Simulation summary

With r2SCAN meta-GGA, we obtain for an O atom (bonded to 1 In and 2 Ga; 3.29 Å from the defect) at interstitial H (charge -1; as H on metal; nearest metals Zn at 1.7 Å, In at 1.8 Å, In at 2.8 Å, Ga at 3.3 Å and Zn at 3.5 Å) in melt-quenched amorphous InGaZnO$_4$ (quench rate 3 K/ps) (remark: such values missed their lab check; a learned potential made the glass; usually not the lowest form at this charge) a ¹⁷O QCC (C_Q) of 4.73 MHz and a quadrupolar asymmetry of 0.24.